Q: What does transition-state theory on optB88-vdW//r2SCAN+rVV10 give for the reaction [C5H7O2]* + Mo(PhEt)2 → [C5H7O2]Mo(PhEt)* + PhEt (Mo(PhEt)2 = bis(ethylbenzene)molybdenum) at a full inhibitor layer of acetylacetone (enol) (bound by Hacac + NH2* → C5H7O2* + NH3; 3.4 per nm²), less one molecule per cell, on amorphous Si3N4 with 4.3 NH2 and 4.3 NH per nm² (1.16 nm² cell, gas at 10 Pa) (remark: not checked against measurements; crowded by its periodic images; from a constrained structure, not a true saddle; its edge-sharing tetrahedra may be unusually reactive; one patch of a glass that a learned potential made; the slab has a lower form; the top may be a constrained point on the way into the layer; with estimated vibrations)?
A: The lg(r_net / s⁻¹) per site, competing pathways excluded, T = 150 °C is -5.3, the lg(r_net / s⁻¹) per site, competing pathways excluded, T = 250 °C is -4.8 and the lg(r_net / s⁻¹) per site, competing pathways excluded, T = 350 °C is -4.5.

Q: What does r2SCAN+rVV10 give for an unsupported (010) nanosheet comprising 6 cationic layers of orthorhombic Pca21-HfO2 (P ∥ c, 1 × (O → 2 Cl) per face, 26 Å² cell) (remark: not checked against measurements)?
A: The distance between cation planes 1 and 2, counting inward from the surface (average of top and bottom faces) is 2.316 Å, the distance between cation planes 2 and 3, counting inward from the surface (average of top and bottom faces) is 2.691 Å and the distance between cation planes 3 and 4, counting inward from the surface (average of top and bottom faces) is 2.325 Å.